Relaxed structures from a DFT study of Hf on Ga's site next to a vacancy of Ga in Ga2O3 (C2/m)

They can include metastable forms and reference structures, such as a clean host or a free molecule. Learned potentials proposed many of the starting structures, and made any amorphous part.

A periodic cell (Ga66HfO102, charge -2), relaxed in HSE06:
169
Lattice="-3.3507 -4.5598 -11.2842 -1.3888 -12.1593 5.641 -10.8679 6.0797 -5.6454" pbc="T T T"
Ga -13.553 1.511 -15.27
O -13.09 -4.546 -13.531
O -13.097 -1.504 -13.512
O -13.095 1.508 -13.491
Ga -10.167 -3.013 -12.957
Ga -10.171 0.054 -12.939
O -9.202 -1.483 -12.65
O -9.196 -4.526 -12.643
Ga -13.426 -6.084 -12.404
Ga -13.436 -3.024 -12.376
Ga -13.417 0.004 -12.325
O -11.569 -6.074 -11.746
O -11.547 -3.017 -11.692
O -5.363 -4.494 -11.628
O -11.516 0.002 -11.649
O -13.618 -7.616 -10.987
O -7.361 -6.075 -11.038
O -13.617 -4.537 -10.989
O -7.449 -3.029 -10.903
O -13.576 -1.509 -10.934
Ga -11.762 -4.516 -10.354
Ga -11.77 -7.638 -10.342
Ga -11.671 1.529 -10.254
Ga -11.695 -10.625 -10.213
Ga -5.669 -6.072 -10.21
Ga -5.557 -3.044 -10.239
Ga -11.678 -1.524 -10.231
O -9.775 -10.582 -9.89
O -9.896 -7.601 -9.853
O -3.695 -6.072 -9.917
O -9.893 -4.565 -9.86
O -9.766 -1.581 -9.902
O -9.756 1.484 -9.923
Ga -8.781 -9.019 -9.601
Ga -8.78 -3.147 -9.609
Ga -8.787 -0.053 -9.634
O -12.061 -6.074 -9.223
O -12.031 -12.145 -9.069
O -12.102 -9.115 -9.086
O -5.881 -7.618 -9.073
O -5.889 -4.54 -9.056
O -12.097 -3.036 -9.098
O -5.863 -1.508 -9.082
O -12.013 -0.004 -9.085
O -11.988 3.039 -9.105
Hf -10.173 -6.079 -8.466
O -8.315 -0.013 -7.863
O -8.333 -12.155 -7.847
O -8.249 -9.123 -7.834
O -8.244 -3.044 -7.846
O -8.285 -6.084 -7.71
Ga -5.454 -10.646 -7.321
Ga -11.566 -9.012 -7.323
Ga -5.451 -7.599 -7.304
Ga -5.436 -4.555 -7.294
Ga -11.566 -3.139 -7.331
Ga -5.405 -1.51 -7.303
Ga -11.552 -0.047 -7.309
Ga -11.564 3.008 -7.324
O -10.453 -7.594 -7.072
O -10.45 -4.558 -7.079
O -4.465 -12.169 -7.049
O -10.58 -10.578 -7.03
O -4.47 -9.123 -7.025
O -4.466 -6.083 -6.995
O -4.447 -3.043 -7.013
O -10.571 -1.577 -7.042
O -10.561 1.483 -7.037
O -10.58 4.532 -7.008
Ga -8.675 -13.688 -6.678
Ga -8.668 -10.635 -6.701
Ga -2.533 -3.035 -6.688
Ga -8.651 -1.533 -6.719
Ga -8.656 1.506 -6.7
Ga -8.585 -7.643 -6.578
Ga -8.576 -4.52 -6.59
O -6.779 -13.666 -6.017
O -6.771 -10.65 -5.998
O -12.897 -9.13 -6.029
O -6.758 -1.504 -6.009
O -6.77 1.522 -6.012
O -6.729 -7.622 -5.943
O -12.986 -6.084 -5.894
O -6.729 -4.543 -5.945
O -8.83 -12.161 -5.283
O -2.7 -4.573 -5.27
O -8.794 -3.022 -5.258
O -2.727 -1.585 -5.3
O -8.819 -0.005 -5.299
O -8.836 3.038 -5.276
O -8.8 -9.142 -5.24
O -8.777 -6.084 -5.186
Ga -6.929 -12.163 -4.607
Ga -6.91 -9.135 -4.556
Ga -13.075 -7.553 -4.641
Ga -6.912 -3.017 -4.559
Ga -6.927 0.008 -4.604
Ga -6.95 3.054 -4.589
Ga -6.921 -6.075 -4.528
O -5.032 -15.195 -4.273
O -5.013 -12.155 -4.292
O -5.008 -9.115 -4.261
O -11.151 -7.633 -4.289
O -11.155 -4.567 -4.298
O -5.023 -3.032 -4.262
O -11.149 -1.523 -4.302
O -5.027 0.028 -4.281
O -11.156 1.517 -4.292
O -5.014 -6.069 -4.238
Ga -4.042 -13.683 -3.993
Ga -4.028 -10.639 -3.982
Ga -10.18 -9.146 -3.975
Ga -4.025 -7.592 -3.966
Ga -10.203 -6.099 -4.009
Ga -4.027 -4.541 -3.957
Ga -10.185 -3.052 -4.012
Ga -4.035 -1.499 -4.007
Ga -10.172 0.002 -4.02
Ga -10.213 3.06 -4.006
O -7.249 -10.655 -3.42
O -7.256 -7.613 -3.401
O -7.264 -4.542 -3.405
O -7.252 -1.497 -3.428
O -7.284 1.532 -3.445
O -3.561 -1.508 -2.261
O -3.589 -13.699 -2.23
O -3.598 -10.62 -2.214
O -9.712 -9.131 -2.203
O -3.605 -7.586 -2.188
O -9.744 -6.103 -2.22
O -3.602 -4.538 -2.18
O -9.732 -3.058 -2.243
O -3.619 1.522 -2.184
Ga -6.783 -10.659 -1.642
Ga -6.824 -7.601 -1.628
Ga -6.811 -4.547 -1.636
Ga -6.793 -1.5 -1.639
O -5.784 -12.166 -1.37
O -5.839 -9.116 -1.356
O -11.973 -4.567 -1.386
O -5.841 -3.032 -1.35
O -5.847 -6.076 -1.346
Ga -3.809 -12.166 -1.077
Ga -10.084 -4.582 -1.089
Ga -3.924 -9.121 -1.029
Ga -10.068 -7.607 -1.044
Ga -3.929 -6.057 -1.029
Ga -3.916 -2.974 -1.006
Ga -3.921 -0.047 -1.007
O -2.028 -9.119 -0.384
O -2.031 -6.098 -0.373
O -8.202 -4.577 -0.39
O -2.002 -3.111 -0.374
O -8.177 -7.594 -0.349
O -4.126 -10.567 0.372
O -4.096 -7.581 0.37
O -10.238 -6.095 0.361
O -4.1 -4.56 0.381
Ga -2.212 -10.705 1.004
Ga -2.199 -7.622 1.027
Ga -2.204 -4.558 1.026
O -6.435 -9.083 1.389
Ga -5.432 -10.607 1.676
Ga -5.443 -7.553 1.661
O -2.525 -9.141 2.178
O -2.523 -6.093 2.185
O -2.567 -12.171 2.259
Ga -2.093 -12.179 4.004
Ga -2.101 -9.138 3.954

A periodic cell (Ga66HfO102, charge -1, net moment 1 μB), relaxed in HSE06:
169
Lattice="-3.3507 -4.5598 -11.2842 -1.3888 -12.1593 5.641 -10.8679 6.0797 -5.6454" pbc="T T T"
Ga -13.521 1.515 -15.262
O -13.07 -4.571 -13.487
O -13.069 -1.528 -13.496
O -13.077 1.512 -13.486
Ga -10.166 -3.023 -12.962
Ga -10.17 0.037 -12.937
O -9.184 -4.546 -12.653
O -9.195 -1.5 -12.649
Ga -13.401 -6.103 -12.333
Ga -13.405 -3.045 -12.344
Ga -13.395 -0.005 -12.331
O -11.499 -6.065 -11.677
O -11.513 -3.033 -11.662
O -5.382 -4.559 -11.637
O -11.518 -0.001 -11.643
O -13.547 -7.533 -10.893
O -7.434 -6.078 -10.945
O -13.556 -4.567 -10.908
O -7.438 -3.037 -10.925
O -13.572 -1.529 -10.921
Ga -11.666 -7.642 -10.287
Ga -11.656 -4.521 -10.294
Ga -11.712 -10.642 -10.219
Ga -5.549 -6.081 -10.24
Ga -5.548 -3.038 -10.233
Ga -11.689 -1.514 -10.223
Ga -11.677 1.523 -10.246
O -9.772 -7.588 -9.9
O -3.642 -6.089 -9.907
O -9.769 -4.553 -9.906
O -9.773 -1.5 -9.922
O -9.772 1.554 -9.906
Ga -8.775 -6.073 -9.655
Ga -8.796 -9.128 -9.647
Ga -8.785 -3.016 -9.645
Ga -8.795 0.032 -9.617
O -12.033 -12.16 -9.061
O -12 -9.098 -9.066
O -5.879 -7.608 -9.087
O -12.056 -6.073 -9.132
O -5.875 -4.558 -9.08
O -11.996 -3.054 -9.083
O -5.882 -1.517 -9.075
O -12.018 -0.001 -9.079
O -12.09 2.997 -9.043
O -8.277 -9.155 -7.889
O -8.195 -6.077 -7.933
O -8.279 -3.001 -7.887
O -8.351 -12.148 -7.842
O -8.346 0 -7.843
Ga -5.433 -13.675 -7.284
Ga -5.445 -10.645 -7.31
Ga -11.56 -9.02 -7.289
Ga -5.41 -7.605 -7.316
Ga -5.403 -4.559 -7.31
Ga -11.562 -3.139 -7.298
Ga -5.419 -1.509 -7.3
Ga -11.561 -0.039 -7.305
Ga -11.562 3.015 -7.286
O -4.447 -12.156 -7.008
O -10.591 -10.59 -7.015
O -4.442 -9.134 -7.017
O -10.481 -7.577 -6.978
O -4.434 -6.086 -7.019
O -10.486 -4.584 -6.985
O -4.434 -3.033 -7.016
O -10.591 -1.57 -7.026
O -10.583 1.492 -7.011
O -10.58 4.533 -7.006
Ga -8.552 -7.617 -6.798
Ga -8.554 -4.539 -6.798
Ga -8.672 -13.669 -6.687
Ga -8.687 -10.631 -6.675
Ga -2.527 -3.045 -6.692
Ga -8.684 -1.52 -6.682
Ga -8.669 1.533 -6.695
O -6.785 -13.676 -5.999
O -6.78 -10.652 -6.008
O -12.929 -9.13 -6.01
O -6.751 -7.627 -6.026
O -6.751 -4.536 -6.028
O -6.774 -1.509 -6.016
O -6.775 1.508 -6.014
O -12.919 -6.076 -5.86
Hf -10.856 -6.079 -5.589
O -8.804 -6.079 -5.425
O -8.838 -12.156 -5.272
O -8.815 -9.131 -5.28
O -2.71 -4.576 -5.274
O -8.818 -3.03 -5.285
O -2.733 -1.536 -5.267
O -8.84 -0.009 -5.279
O -8.829 3.02 -5.29
Ga -6.942 -12.16 -4.593
Ga -6.947 -9.133 -4.596
Ga -7.023 -6.083 -4.576
Ga -6.95 -3.033 -4.611
Ga -6.956 0.007 -4.613
Ga -6.958 3.054 -4.605
Ga -13.197 -7.624 -4.493
O -5.028 -15.196 -4.262
O -5.028 -12.162 -4.269
O -5.03 -9.13 -4.282
O -11.275 -7.626 -4.315
O -5.067 -6.08 -4.292
O -11.274 -4.532 -4.315
O -5.043 -3.045 -4.277
O -11.155 -1.555 -4.265
O -5.05 0.004 -4.266
O -11.155 1.506 -4.27
Ga -4.034 -13.681 -3.978
Ga -4.044 -10.642 -3.978
Ga -10.176 -9.047 -3.994
Ga -4.073 -7.592 -3.996
Ga -4.064 -4.572 -3.991
Ga -10.172 -3.112 -3.993
Ga -4.078 -1.521 -3.981
Ga -10.18 -0.028 -3.979
Ga -10.162 3.03 -3.996
O -7.265 -7.616 -3.451
O -7.276 -4.546 -3.457
O -7.267 -10.651 -3.429
O -7.273 -1.511 -3.449
O -7.284 1.525 -3.444
O -3.578 -13.679 -2.2
O -3.586 -10.635 -2.203
O -9.715 -9.128 -2.225
O -3.604 -7.59 -2.223
O -9.635 -6.106 -2.178
O -3.611 -4.569 -2.214
O -9.72 -3.053 -2.217
O -3.61 -1.525 -2.212
O -3.607 1.531 -2.203
Ga -6.803 -10.648 -1.654
Ga -6.857 -7.596 -1.664
Ga -6.846 -4.564 -1.68
Ga -6.811 -1.511 -1.682
O -5.803 -12.16 -1.363
O -5.842 -9.11 -1.378
O -5.857 -6.08 -1.381
O -11.961 -4.548 -1.36
O -5.846 -3.044 -1.376
Ga -10.019 -4.648 -1.166
Ga -3.85 -12.158 -1.055
Ga -3.931 -9.107 -1.058
Ga -10.023 -7.555 -1.14
Ga -3.943 -6.083 -1.054
Ga -3.932 -3.047 -1.059
Ga -3.91 0.002 -1.056
O -2.065 -9.105 -0.376
O -2.043 -6.083 -0.37
O -8.152 -4.536 -0.351
O -2.048 -3.051 -0.361
O -8.153 -7.629 -0.331
O -4.127 -10.617 0.372
O -4.101 -7.586 0.358
O -10.21 -6.066 0.412
O -4.097 -4.561 0.353
Ga -2.192 -7.605 1.027
Ga -2.2 -4.567 1.039
Ga -2.331 -10.616 1.147
O -6.434 -9.111 1.382
O -6.436 -6.082 1.367
Ga -5.466 -10.635 1.667
Ga -5.438 -7.596 1.661
O -2.609 -9.078 2.241
O -2.53 -6.086 2.195
O -2.66 -12.158 2.291
Ga -2.045 -12.166 4.007

A periodic cell (Ga66HfO102, net moment 2 μB), relaxed in HSE06:
169
Lattice="-3.3507 -4.5598 -11.2842 -1.3888 -12.1593 5.641 -10.8679 6.0797 -5.6454" pbc="T T T"
Ga -13.531 1.515 -15.253
O -13.061 -4.56 -13.492
O -13.059 -1.521 -13.489
O -13.063 1.518 -13.489
Ga -10.171 -3.026 -12.958
Ga -10.172 0.033 -12.947
O -9.198 -1.501 -12.662
O -9.194 -4.55 -12.649
Ga -13.4 -6.076 -12.35
Ga -13.401 -3.037 -12.339
Ga -13.39 0.003 -12.324
O -11.51 -6.09 -11.672
O -11.516 -3.039 -11.658
O -5.395 -4.558 -11.63
O -11.513 0.004 -11.647
O -13.561 -7.583 -10.898
O -7.435 -6.081 -10.941
O -13.554 -4.584 -10.903
O -7.443 -3.037 -10.925
O -13.567 -1.527 -10.919
Ga -11.652 -7.634 -10.285
Ga -11.657 -4.515 -10.283
Ga -11.686 -10.643 -10.226
Ga -5.555 -6.082 -10.233
Ga -5.558 -3.036 -10.229
Ga -11.686 -1.509 -10.221
Ga -11.667 1.527 -10.247
O -9.77 -7.598 -9.91
O -3.636 -6.089 -9.922
O -9.773 -4.557 -9.905
O -9.773 -1.5 -9.925
O -9.763 1.562 -9.906
Ga -8.775 -6.076 -9.655
Ga -8.78 -9.13 -9.645
Ga -8.789 -3.018 -9.642
Ga -8.794 0.032 -9.625
O -12.025 -12.159 -9.084
O -11.998 -9.104 -9.089
O -5.867 -7.609 -9.083
O -12.056 -6.077 -9.127
O -5.87 -4.559 -9.077
O -12.001 -3.048 -9.082
O -5.877 -1.515 -9.075
O -12.011 0.007 -9.08
O -12.074 3.005 -9.045
O -8.27 -9.157 -7.886
O -8.199 -6.082 -7.933
O -8.273 -3.005 -7.887
O -8.336 -0.007 -7.852
O -8.345 -12.151 -7.844
Ga -5.439 -13.669 -7.286
Ga -5.444 -10.643 -7.306
Ga -11.564 -9.032 -7.302
Ga -5.403 -7.604 -7.31
Ga -5.399 -4.558 -7.307
Ga -11.56 -3.124 -7.3
Ga -5.422 -1.51 -7.297
Ga -11.553 -0.032 -7.307
Ga -11.557 3.018 -7.29
O -4.445 -12.157 -7.001
O -10.59 -10.596 -7.031
O -4.435 -9.134 -7.011
O -10.484 -7.59 -6.996
O -4.425 -6.084 -7.02
O -10.484 -4.57 -6.995
O -4.431 -3.032 -7.018
O -10.584 -1.562 -7.027
O -10.574 1.5 -7.007
O -10.574 4.557 -7.027
Ga -8.549 -7.622 -6.793
Ga -8.549 -4.541 -6.796
Ga -8.674 -13.67 -6.688
Ga -8.686 -10.634 -6.677
Ga -2.525 -3.041 -6.682
Ga -8.68 -1.527 -6.685
Ga -8.661 1.509 -6.711
O -6.783 -13.681 -6
O -6.779 -10.65 -6.004
O -12.919 -9.122 -6.009
O -6.745 -7.623 -6.02
O -6.748 -4.543 -6.022
O -6.775 -1.51 -6.012
O -6.78 1.527 -6.014
O -12.923 -6.077 -5.863
Hf -10.868 -6.08 -5.646
O -8.812 -6.083 -5.428
O -8.837 -12.157 -5.278
O -8.816 -9.127 -5.28
O -2.704 -4.569 -5.275
O -8.817 -3.037 -5.282
O -2.731 -1.537 -5.265
O -8.834 -0.004 -5.286
O -8.831 3.039 -5.275
Ga -6.945 -12.157 -4.593
Ga -6.949 -9.129 -4.594
Ga -7.009 -6.084 -4.597
Ga -6.954 -3.039 -4.605
Ga -6.957 -0.003 -4.608
Ga -6.945 3.037 -4.593
Ga -13.186 -7.618 -4.495
O -5.026 -15.199 -4.278
O -5.028 -12.159 -4.269
O -5.033 -9.124 -4.274
O -11.252 -7.589 -4.296
O -5.061 -6.08 -4.285
O -11.252 -4.569 -4.295
O -5.048 -3.048 -4.269
O -11.145 -1.563 -4.261
O -5.053 0.004 -4.266
O -11.149 1.501 -4.271
Ga -4.054 -13.679 -3.959
Ga -4.047 -10.637 -3.972
Ga -10.175 -9.035 -3.991
Ga -4.064 -7.591 -3.991
Ga -4.057 -4.57 -3.99
Ga -10.171 -3.127 -3.989
Ga -4.079 -1.521 -3.98
Ga -10.174 -0.033 -3.985
Ga -10.176 3.026 -3.974
O -7.272 -10.646 -3.427
O -7.284 -7.603 -3.446
O -7.294 -4.562 -3.45
O -7.284 -1.518 -3.444
O -7.288 1.521 -3.443
O -3.573 -13.677 -2.196
O -3.583 -10.636 -2.2
O -9.735 -9.112 -2.209
O -3.595 -7.593 -2.219
O -9.68 -6.082 -2.164
O -3.602 -4.565 -2.212
O -9.737 -3.055 -2.202
O -3.609 -1.521 -2.21
O -3.612 1.53 -2.204
Ga -6.803 -10.648 -1.655
Ga -6.82 -7.602 -1.673
Ga -6.813 -4.56 -1.687
Ga -6.816 -1.515 -1.679
O -5.807 -12.16 -1.36
O -5.835 -9.115 -1.372
O -5.84 -6.08 -1.377
O -11.965 -4.561 -1.381
O -5.842 -3.04 -1.368
Ga -3.919 -9.11 -1.052
Ga -3.923 -6.082 -1.053
Ga -3.921 -3.044 -1.058
Ga -3.924 0.003 -1.054
Ga -3.859 -12.155 -1.049
Ga -10.078 -7.644 -1.008
Ga -10.084 -4.525 -1.006
O -2.052 -9.112 -0.366
O -8.182 -7.575 -0.388
O -2.031 -6.082 -0.368
O -8.174 -4.577 -0.393
O -2.036 -3.043 -0.362
O -4.122 -10.616 0.374
O -4.089 -7.589 0.359
O -10.226 -6.07 0.381
O -4.085 -4.558 0.354
Ga -2.182 -7.606 1.031
Ga -2.193 -4.569 1.043
Ga -2.319 -10.617 1.147
O -6.432 -9.105 1.365
O -6.423 -6.083 1.356
Ga -5.465 -10.635 1.664
Ga -5.423 -7.596 1.66
O -2.598 -9.082 2.241
O -2.523 -6.088 2.198
O -2.668 -12.157 2.287
Ga -2.092 -12.163 4.009

A periodic cell (Ga66HfO102, charge +1, net moment 1 μB), relaxed in HSE06:
169
Lattice="-3.3507 -4.5598 -11.2842 -1.3888 -12.1593 5.641 -10.8679 6.0797 -5.6454" pbc="T T T"
Ga -13.503 1.542 -15.289
O -13.059 -4.581 -13.48
O -13.087 -1.483 -13.538
O -13.044 1.559 -13.51
Ga -10.096 -2.997 -13.057
Ga -10.173 0.054 -12.989
O -9.181 -1.462 -12.683
O -9.205 -4.541 -12.626
Ga -13.393 -3.003 -12.416
Ga -13.389 0.039 -12.365
Ga -13.435 -6.092 -12.306
O -11.487 -2.983 -11.813
O -11.509 0.02 -11.682
O -11.464 -6.087 -11.574
O -5.404 -4.549 -11.613
O -13.55 -1.521 -10.962
O -13.531 -7.541 -10.877
O -7.453 -6.085 -10.91
O -13.488 -4.619 -10.902
O -7.445 -3.025 -10.911
Ga -11.554 -4.417 -10.568
Ga -11.666 -7.748 -10.349
Ga -11.665 -1.452 -10.315
Ga -5.559 -6.07 -10.231
Ga -5.561 -3.025 -10.209
Ga -11.68 1.555 -10.246
O -9.767 1.514 -9.951
O -9.79 -7.635 -9.949
O -3.641 -6.052 -9.927
O -9.786 -4.578 -9.889
O -9.773 -1.538 -9.945
Ga -8.787 -9.141 -9.646
Ga -8.804 -6.115 -9.628
Ga -8.77 -3.044 -9.611
Ga -8.798 -0.01 -9.635
O -11.993 -3.079 -9.296
O -12.102 -9.218 -9.198
O -12.05 -12.187 -9.115
O -5.866 -7.603 -9.078
O -5.904 -4.552 -9.071
O -5.874 -1.488 -9.067
O -12.014 -0.001 -9.1
O -12.002 3.064 -9.104
O -11.704 -6.588 -8.571
O -8.289 -6.14 -7.874
O -8.26 -3.041 -7.859
O -8.391 -0.047 -7.853
O -8.366 -12.108 -7.837
O -8.431 -9.06 -7.844
O -11.235 -7.201 -7.532
Ga -11.772 -9.099 -7.429
Hf -11.758 -3.364 -7.351
Ga -5.435 -13.693 -7.258
Ga -5.437 -10.642 -7.287
Ga -5.334 -7.592 -7.331
Ga -5.435 -4.543 -7.308
Ga -5.406 -1.482 -7.291
Ga -11.578 -0.067 -7.311
Ga -11.578 3.009 -7.327
O -10.642 -10.526 -7.067
O -10.679 -1.671 -7.068
O -4.46 -12.162 -6.982
O -4.416 -9.14 -7.006
O -4.422 -6.047 -7.019
O -10.426 -4.574 -6.96
O -4.457 -3.026 -7.018
O -10.605 1.473 -7.03
O -10.582 4.524 -7.024
Ga -8.665 -13.646 -6.68
Ga -8.719 -10.6 -6.676
Ga -8.427 -7.58 -6.66
Ga -8.621 -4.588 -6.716
Ga -2.568 -3.01 -6.665
Ga -8.705 -1.567 -6.69
Ga -8.692 1.493 -6.725
O -6.788 -13.656 -5.98
O -6.787 -10.61 -6.004
O -12.934 -9.109 -6.022
O -6.651 -7.622 -6.001
O -6.77 -4.582 -6.007
O -6.766 -1.51 -6.01
O -6.793 1.499 -6.049
O -13.01 -6.011 -5.822
O -8.842 -12.124 -5.285
O -8.825 -9.072 -5.323
O -8.777 -6.152 -5.315
O -2.695 -4.562 -5.285
O -8.805 -3.015 -5.258
O -2.747 -1.564 -5.265
O -8.857 -0.033 -5.303
O -8.838 3.021 -5.33
Ga -6.928 -12.143 -4.593
Ga -6.88 -9.14 -4.585
Ga -13.094 -7.521 -4.615
Ga -6.894 -6.079 -4.579
Ga -6.941 -3.035 -4.599
Ga -6.958 -0.027 -4.637
Ga -6.967 3.018 -4.649
O -11.147 -7.61 -4.434
O -5.026 -15.178 -4.268
O -5.043 -3.056 -4.254
O -5.061 -0.009 -4.255
O -11.149 1.52 -4.263
O -4.997 -12.114 -4.24
O -4.968 -9.133 -4.246
O -4.991 -6.092 -4.25
O -11.173 -4.536 -4.228
O -11.172 -1.52 -4.25
Ga -10.203 -6.077 -4.102
Ga -4.043 -13.662 -3.96
Ga -10.187 -9.114 -4.029
Ga -3.987 -7.604 -3.966
Ga -4.021 -4.557 -3.976
Ga -10.165 -3.032 -3.976
Ga -4.06 -1.524 -3.97
Ga -10.171 -0.008 -3.978
Ga -10.175 3.06 -4.035
Ga -3.956 -10.627 -3.941
O -7.245 -7.615 -3.463
O -7.284 -4.572 -3.455
O -7.299 1.506 -3.498
O -7.286 -10.633 -3.442
O -7.291 -1.522 -3.427
O -9.74 -9.147 -2.255
O -9.742 -6.12 -2.301
O -3.558 -13.662 -2.198
O -3.356 -10.557 -2.186
O -3.513 -7.627 -2.181
O -3.571 -4.558 -2.198
O -9.712 -3.033 -2.186
O -3.621 -1.513 -2.188
O -3.644 1.542 -2.189
Ga -6.814 -10.652 -1.668
Ga -6.816 -7.601 -1.688
Ga -6.789 -4.573 -1.7
Ga -6.795 -1.521 -1.675
O -5.766 -12.13 -1.393
O -5.836 -9.122 -1.404
O -5.815 -6.092 -1.393
O -5.836 -3.048 -1.367
O -11.958 -4.568 -1.33
Ga -10.071 -7.624 -1.119
Ga -10.054 -4.618 -1.142
Ga -3.822 -12.134 -1.017
Ga -3.901 -6.082 -1.039
Ga -3.917 -3.037 -1.04
Ga -3.923 0.012 -1.035
Ga -3.989 -9.098 -0.944
O -8.176 -7.618 -0.415
O -8.174 -4.597 -0.445
O -2.036 -3.038 -0.363
O -2.034 -6.087 -0.344
O -2.139 -9.097 -0.189
O -10.232 -6.104 0.29
O -4.183 -10.581 0.379
O -4.13 -7.56 0.388
O -4.084 -4.558 0.369
Ga -8.351 -6.159 0.977
Ga -2.186 -4.563 1.036
Ga -2.268 -10.682 1.137
Ga -2.233 -7.609 1.124
O -6.448 -6.08 1.348
O -6.462 -9.109 1.364
Ga -5.485 -10.637 1.674
Ga -5.471 -7.597 1.674
O -2.557 -6.062 2.229
O -2.608 -12.17 2.319
O -2.595 -9.125 2.284
Ga -2.079 -12.18 4.046

A periodic cell (Ga66HfO102, charge +2, net moment 2 μB), relaxed in HSE06:
169
Lattice="-3.3507 -4.5598 -11.2842 -1.3888 -12.1593 5.641 -10.8679 6.0797 -5.6454" pbc="T T T"
Ga -13.514 1.477 -15.293
O -13.13 -4.603 -13.451
O -13.071 -1.54 -13.498
O -13.1 1.521 -13.516
Ga -10.146 -3.047 -12.964
Ga -10.216 0.001 -12.955
O -9.159 -4.559 -12.651
O -9.192 -1.502 -12.688
Ga -13.314 -3.044 -12.319
Ga -13.423 -0.008 -12.346
Ga -13.281 -6.083 -12.246
O -5.392 -4.517 -11.658
O -11.468 -3.032 -11.655
O -11.539 0.012 -11.657
O -11.434 -6.083 -11.631
O -13.435 -7.629 -10.903
O -7.408 -6.08 -10.916
O -13.438 -4.532 -10.902
O -7.435 -3.026 -10.896
O -13.549 -1.518 -10.926
Ga -5.531 -3.028 -10.288
Ga -11.669 -10.649 -10.235
Ga -11.594 -7.603 -10.2
Ga -5.545 -6.108 -10.228
Ga -11.597 -4.552 -10.205
Ga -11.692 -1.509 -10.234
Ga -11.725 1.554 -10.244
O -9.714 -7.598 -9.902
O -3.642 -6.108 -9.925
O -9.72 -4.556 -9.89
O -9.801 -1.535 -9.903
O -9.828 1.571 -9.913
Ga -8.762 -9.133 -9.607
Ga -8.733 -6.076 -9.609
Ga -8.769 -3.022 -9.596
Ga -8.916 0.026 -9.591
O -12.037 -12.165 -9.09
O -12.002 -9.122 -9.078
O -5.893 -7.651 -9.058
O -11.978 -6.075 -9.064
O -5.84 -4.551 -9.1
O -12.008 -3.039 -9.071
O -5.759 -1.503 -9.1
O -12.016 0.02 -9.085
O -12.05 3.082 -9.086
O -8.237 -12.159 -7.906
O -8.341 0.019 -7.853
O -8.361 -9.117 -7.826
O -8.296 -6.068 -7.833
O -8.309 -3.016 -7.828
Hf -6.142 -12.155 -7.544
Ga -11.573 -9.11 -7.301
Ga -5.468 -7.654 -7.289
Ga -11.558 -6.068 -7.28
Ga -5.438 -4.587 -7.309
Ga -11.529 -3.032 -7.31
Ga -5.423 -1.528 -7.287
Ga -11.549 0.031 -7.318
Ga -11.575 3.08 -7.309
O -10.6 -10.647 -7.034
O -10.58 -7.595 -6.997
O -4.468 -6.123 -7.02
O -10.562 -4.553 -6.978
O -4.451 -3.057 -7.035
O -10.576 -1.498 -7
O -10.586 1.555 -7.001
O -10.59 4.61 -7.03
O -4.42 -9.165 -6.9
Ga -8.676 -7.58 -6.69
Ga -8.649 -4.547 -6.677
Ga -2.554 -3.042 -6.7
Ga -8.666 -1.502 -6.671
Ga -8.674 1.537 -6.684
Ga -8.733 -13.742 -6.644
Ga -8.749 -10.574 -6.631
O -4.471 -12.158 -6.22
O -6.886 -13.532 -6.04
O -6.892 -10.778 -6.037
O -12.938 -9.096 -6.034
O -6.796 -7.636 -6.005
O -12.93 -6.065 -6.02
O -6.772 -4.563 -6
O -6.777 -1.509 -6.008
O -6.783 1.519 -6.014
O -8.998 -12.151 -5.276
O -8.849 -9.12 -5.25
O -8.831 -6.077 -5.269
O -2.718 -4.554 -5.291
O -8.826 -3.039 -5.259
O -2.71 -1.5 -5.302
O -8.835 0.005 -5.267
O -8.844 3.033 -5.284
O -4.78 -12.162 -4.811
Ga -6.934 -9.148 -4.653
Ga -7.192 -12.164 -4.618
Ga -13.085 -7.559 -4.605
Ga -6.949 -6.082 -4.584
Ga -6.939 -3.042 -4.59
Ga -6.942 -0.005 -4.596
Ga -6.959 3.037 -4.604
O -4.967 -15.218 -4.476
O -4.974 -9.112 -4.475
O -11.183 -7.569 -4.272
O -5.036 -6.066 -4.28
O -5.029 -3.03 -4.275
O -11.147 -1.529 -4.254
O -5.028 -0.001 -4.286
O -11.194 -4.538 -4.192
O -11.191 1.487 -4.192
Ga -3.931 -13.772 -4.047
Ga -3.933 -10.554 -4.045
Ga -10.206 -9.089 -3.967
Ga -4.042 -7.569 -4.008
Ga -10.182 -6.062 -3.986
Ga -4.049 -4.548 -3.98
Ga -10.162 -3.038 -3.958
Ga -4.037 -1.516 -3.982
Ga -10.167 -0.017 -3.961
Ga -10.181 3.01 -3.989
O -7.155 -10.668 -3.462
O -7.241 -7.634 -3.462
O -7.281 -4.558 -3.427
O -7.276 -1.522 -3.426
O -7.288 1.512 -3.442
O -3.663 -13.661 -2.269
O -3.659 -10.66 -2.264
O -9.716 -9.104 -2.207
O -3.588 -7.623 -2.241
O -9.703 -6.062 -2.214
O -3.574 -4.573 -2.207
O -9.771 -3.002 -2.166
O -3.564 -1.525 -2.212
O -3.619 1.519 -2.204
Ga -6.822 -10.646 -1.651
Ga -6.842 -7.607 -1.678
Ga -6.776 -4.567 -1.666
Ga -6.763 -1.532 -1.667
O -5.825 -12.161 -1.396
O -5.842 -9.123 -1.4
O -5.827 -6.104 -1.382
O -5.787 -3.053 -1.366
O -11.925 -4.512 -1.274
Ga -3.947 -9.124 -1.071
Ga -10.065 -7.585 -1.054
Ga -3.928 -6.092 -1.073
Ga -3.908 -0.017 -1.059
Ga -3.926 -12.158 -1.042
Ga -9.951 -4.56 -1.033
Ga -3.881 -3.052 -1.043
O -2.035 -9.132 -0.388
O -8.168 -7.606 -0.37
O -2.027 -6.089 -0.376
O -8.107 -4.573 -0.363
O -2.031 -3.04 -0.347
O -4.093 -7.61 0.306
O -4.086 -10.6 0.365
O -10.193 -6.084 0.357
O -4.061 -4.607 0.392
Ga -2.145 -7.604 0.888
Ga -2.234 -10.556 1.116
Ga -2.226 -4.638 1.126
O -6.431 -9.123 1.364
O -6.414 -6.085 1.382
Ga -5.447 -7.609 1.577
Ga -5.443 -10.641 1.66
O -2.558 -12.096 2.211
O -2.518 -8.969 2.259
O -2.511 -6.231 2.264
Ga -2.109 -12.098 3.976
